{"compound": "CuSr₂Si", "space_group": "R3m", "method": "HSE06", "electronic density of states near the Fermi level (within about 0.4 eV) [states/eV per atom]": 0.528}
{"compound": "TaSi₂", "space_group": "P3₂12", "method": "r2SCAN", "electronic density of states near the Fermi level (within about 0.4 eV) [states/eV per atom]": 0.282}
{"compound": "Al₃CoRhIr", "space_group": "P4mm", "method": "BLYP", "electronic density of states near the Fermi level (within about 0.4 eV) [states/eV per atom]": 0.301, "spin polarization P close to the Fermi level [%]": 8.53, "largest on-site spin moment [μ_B]": 0.320}
{"compound": "Hf7C3", "space_group": "R-3m", "system": "neutral C vacancy (site 2 of 2), 30-atom cell", "method": "HISS", "electronic density of states near the Fermi level (within about 0.4 eV) [states/eV per atom]": 0.429}
{"compound": "W₆Ti", "space_group": "R-3m", "system": "Sc_Ti, 1 in 4", "method": "r2SCAN+SOC", "electronic density of states near the Fermi level (within about 0.4 eV) [states/eV per atom]": 0.493}
{"compound": "Hf2GaC", "space_group": "P63/mmc", "system": "Zn substituting for Ga, 1 in 8", "method": "r2SCAN", "electronic density of states near the Fermi level (within about 0.4 eV) [states/eV per atom]": 0.327}
{"compound": "Al₂Co₃Mo₃", "space_group": "R32", "system": "Pb_Al, 1 in 8", "method": "r2SCAN+rVV10", "electronic density of states near the Fermi level (within about 0.4 eV) [states/eV per atom]": 0.870}
{"compound": "Sn₇Ge₂Si₅", "space_group": "R3m", "system": "Al_Ge (next to 1 Si and 3 Sn), 1 in 6", "method": "r2SCAN+SOC", "electronic density of states near the Fermi level (within about 0.4 eV) [states/eV per atom]": 0.100}
{"compound": "Al₃Pt₂Y", "space_group": "P-3m1", "system": "Zn_Al, 1 in 27", "method": "HSE06", "electronic density of states near the Fermi level (within about 0.4 eV) [states/eV per atom]": 0.302}
{"compound": "Ge₄C", "space_group": "P-1", "system": "Bi_Ge (site 1 of 4), 1 in 24", "method": "LDA", "electronic density of states near the Fermi level (within about 0.4 eV) [states/eV per atom]": 0.120}
{"compound": "SnRu₂La₅", "space_group": "Fmmm", "method": "PBEsol", "electronic density of states near the Fermi level (within about 0.4 eV) [states/eV per atom]": 0.895}
{"compound": "VTiTa₃C₅", "space_group": "R3m", "system": "Hf_Ta (site 3 of 3), 1 in 12", "method": "r2SCAN", "remark": "doubtful: the cells may differ in a second way, such as a distortion that only some of them made, so their differences needn't come from the stated change", "electronic density of states near the Fermi level (within about 0.4 eV) [states/eV per atom]": 0.315}